First-principles data

a Si vacancy near the interface of SiO2 on Si0.75Ge0.25(110) strained to Si, 4.5 Å into the Si0.75Ge0.25 from interface 2, at a site bonded to 1 Ge + 3 Si by HSE06 hybrid DFT (remark: one site in one model; a nearby site is lower; a lower state of another sort isn't counted; this method missed its lab check) => Franck–Condon (vertical) charge transition level, -1 → -2, above the Si0.75Ge0.25 valence band edge 1.04 eV, reorganization energy in the final charge state, q = -1 → -2 0.26 eV, Franck–Condon (vertical) charge transition level, -2 → -1, above the Si0.75Ge0.25 valence band edge 0.56 eV, reorganization energy in the final charge state, q = -2 → -1 0.22 eV, 1D configuration coordinate offset ΔQ, charge states -1/-2 5.2 amu^½ Å
V_Si near the fully strained Si0.75Ge0.25/Si(001) heterointerface, 4.8 Å into the Si0.75Ge0.25 from interface 1, site bonded to 4 Si by HSE06 hybrid DFT (remark: one site in one model; one charge is only metastable; the defect moves or rebonds away from this site; includes a wider rearrangement of the stack; this method missed its lab check; includes rebonding) => Franck–Condon (vertical) charge transition level, +1 → 0, above the Si0.75Ge0.25 valence band edge 0.07 eV, 1D configuration coordinate offset ΔQ, charge states +1/0 27.2 amu^½ Å